First-principles data

F-43m AlSb with [Ge_Al] = 1.1×10²¹ cm⁻³ (6.25% of Al sites), ordered doping with neutral centers, lattice parameters constrained to undoped r2SCAN+rVV10 values, excluding spin-orbit coupling by HSE06 on r²SCAN geometries (remark: not checked against measurements; unreliable, as the coarse k-mesh may polarize the carriers falsely; its carriers are neither clearly free nor bound) => spin splitting of the valence band edge (minority minus majority) 0.013 eV